AgScSe2 [P2_12_12_1], (001) slab, 13.1 Å thick layer by vdW-DF-cx -> EA 4.88 eV
LiF2H [R-3m] by GW (G0W0 from PBE) -> calculated VBM–CBM gap 12.44 eV
CuCo4Ta [F-43m], neutral Co vacancy (VCo), 24-atom host supercell by r²SCAN -> DOS within ~0.4 eV of E_F 0.796 states/eV per atom, spin polarisation near the Fermi level -46.22 %, total spin magnetic moment of the cell 20.83 Bohr magnetons, maximum spin magnetic moment on a single atom 1.668 Bohr magnetons
VMg3O4 [P2/c] by r²SCAN -> maximum spin magnetic moment on a single atom 2.291 Bohr magnetons
Zn6Au6Ca [C2/m], neutral Zn vacancy (VZn) (site 1 of 2), 26-atom simulation cell, with respect to the elemental phases by LDA (remark: doubtful: it includes the strain energy of another functional's geometry) -> E_f 1.94 eV
PrBa2SbO6 [R-3], (10-10) slab, 3.5 Å thick layer by SCAN+rVV10 -> net spin moment 0.20 μB per atom
CaF2 (calcium fluoride) [Fm-3m], (311) slab, 6.5 Å thick layer by GGA-PBEsol -> ionization potential (IP) 8.08 eV [measured: CaF2 (Fm-3m): ionisation energy = 11.96 eV (printed as work function, Fermi energy plus half the gap)]
Ir2Mo [Cmcm], (001) slab, 10.9 Å thick layer by LDA -> calculated VBM–CBM gap 0.00 eV
MgCa2Li4Si2N6 [C2/m], In atom occupying a Si lattice site (InSi), sublattice concentration 1/4 by LDA (remark: doubtful) -> total spin magnetic moment of the cell 0.485 Bohr magnetons, maximum spin magnetic moment on a single atom 0.069 Bohr magnetons
Hf3CoGe2 [Pnma], (100) surface, 15.8 Å film by HSE -> DOS within ~0.2 eV of E_F 0.455 states/eV per atom
SnPb4Se2Te3 [Cm] by PET-OMAD-S (machine-learned potential) -> V/N 30.9 A^3/atom
La6CN2 [P-1] by GGA-PBEsol -> DOS within ~0.2 eV of E_F 0.861 states/eV per atom